* gaseous Bi(SiH3)3: PBE0-D3(BJ) d(Bi-Si), centre to ligand 2.650 Å, intrinsic atomic orbital charge on the central Bi 0.02 e, Bader charge of the central Bi atom -0.08 e